First-principles data

Compound  Symmetry  Case  measured  Functional  Result
chalcopyrite InCuS₂  -  uniaxial strain ∥ [100]: +3%, transverse dimensions constant  unstrained InCuS2 (chalcopyrite, I-42d): band gap = 1.54 eV  HSE06  calculated smallest valence-to-conduction band gap at the same k-point 1.108 eV
AlAgS₂  Pna2₁  -1.5% uniaxial strain parallel to [001]  unstrained AlAgS2 (chalcopyrite, I-42d): band gap = 3.13 eV  HSE06  calculated smallest valence-to-conduction band gap at the same k-point 3.372 eV; energy difference ΔE with respect to the unstrained lattice 1.309 meV atom⁻¹; uniaxial stress σ (positive in tension) -1.279 GPa